[r²SCAN] O2Pt (C2/m, No. 12): volume per atom = 11.1 Å³/atom
[r²SCAN] P2Rh2Yb (I4/mmm, No. 139): E_f = -1.15 eV atom⁻¹
[r²SCAN] PdSSi (P2_13, No. 198): E_f = -0.52 eV atom⁻¹
[r²SCAN] ordered Cs0.5Rb0.5O (P6_3/mmc, No. 194): ρ_calc = 4.42 g/cm^3
[r²SCAN] As2LuP3 (P2_1/m, No. 11): net magnetization = 0.00 μB per atom
[r²SCAN+U] CoF6LiTl2 (P-3m1, No. 164): volume per atom = 14.7 Å³/atom
[r²SCAN+rVV10] InTe (C2/m, No. 12): mh* along the heaviest direction = 20.13 m₀, splitting between the top two valence bands at the VBM = 0.10 eV, minimum interband spacing to the next-higher band over near-edge electron states = 0.49 eV, minimum splitting between the top two valence bands near the VBM = 0.05 eV, mean valence-band hole mass parallel to the layers = 0.90 m₀ [experiment: InTe (tetragonal, I4/mcm): hole mass = 0.26 m_e]
[HSE] AsGaO4 (I4_1md, No. 109): net magnetization = 0.00 μB per atom
[r²SCAN, averaged at 300 K] AlGaIn2O6 (P-6m2, No. 187): direction-averaged hole mass = 4.02 m₀
[r²SCAN+rVV10] Si7PH7 (P1): mh* along the heaviest direction = 4.94 m₀, splitting between the top two valence bands at the VBM = 0.57 eV, minimum interband spacing to the next-higher band over near-edge electron states = 0.34 eV, minimum splitting between the top two valence bands near the VBM = 0.47 eV, splitting between the spin-up and spin-down conduction band minima = 0.00 eV, absolute VBM offset between spin channels = 0.00 eV
[r²SCAN] BaP2O5F2 (C2): ρ_calc = 3.03 g/cm^3, cohesion energy = 5.28 eV atom⁻¹
[r²SCAN+rVV10] Nb5Ni4P4 (I4/m): volume per atom = 13.2 Å³/atom
[r²SCAN] CsGaO2 (Fd-3m, No. 227) (remark: without LO-TO splitting): highest optical phonon frequency at Γ = 898 cm⁻¹
[r²SCAN] rhombohedral O3PbZr (R3m, No. 160): high-frequency dielectric constant ε∞ = 5.42, wavenumber of the lowest optical phonon at the Γ point = 85 cm⁻¹, maximum zone-center phonon frequency with LO-TO splitting = 677 cm⁻¹, average frequency of the IR-active modes = 110 cm⁻¹ [experiment: O3PbZr (Pbam): electronic permittivity = 4.8]
[r²SCAN, of the electrons alone, at long wavelengths] AlF4Na (Cmcm, No. 63): refractive index = 1.351, birefringence Δn = 0.005
[r²SCAN] CaCuSi (P6_3/mmc, No. 194): optical transmission window width above the lowest-energy plasmon = 0.00 eV, spectral bandwidth of optical hyperbolicity = 0.25 eV, C*ab = 5, CIELAB L* = 85, colour coordinate a* = -5, CIE 1976 colour parameter b* = 1
[GGA-PBEsol] LiMg2Pt2 (Immm): net magnetization = 0.00 μB per atom
[r²SCAN] Na2O5Pb2 (Cmcm, No. 63): ρ_calc = 7.31 g/cm^3, ΔE vs. competing phases = 18 meV per atom, cohesion energy = 3.74 eV atom⁻¹
[r²SCAN with independent particles and HSE06's gap] Hg2Sb4O5Br4 (C2/c): independent-particle electronic dielectric constant = 4.71, Abbe number Vd = 10.3, polarization-dependent absorption edge shift = 0.13 eV, photovoltaic efficiency limit for an absorber thickness of 500 nm = 2.6 %, optical absorption coefficient α at 589 nm = 0.00 per μm
[r²SCAN] ZrGeTe3Se (P21/m): calculated Eg (direct) = 0.52 eV, calculated band gap including spin-orbit coupling = 0.28 eV
[HSE] F6InSiTl (P3m1, No. 156): calculated Eg (direct) = 5.02 eV, calculated band gap including spin-orbit coupling = 4.66 eV
[r²SCAN+rVV10 with independent particles and HSE06's gap, where absorption reaches 1 per μm] AuCl3K (I4/m, No. 87) (remark: by direct transitions alone, 0.07 eV above the indirect gap): threshold energy hν for an absorption coefficient of 1 per micron = 0.77 eV
[anisotropic Eliashberg theory in PBEsol] Ag2Al7Y3 (R-3m, No. 166): Tc (aniso. Eliashberg) = 0.0 K
[r²SCAN+rVV10] CaGa3 (I4_1/amd, No. 141), wavelength: 633, thickness: 10: minimum ħω_p over polarizations = 1.12 eV, reflectance at 633 nm = 58 %, −ε′/ε″ (633 nm) = 0.00, CIELAB L* = 81, colour coordinate a* = 0.00, CIE 1976 colour parameter b* = 0.00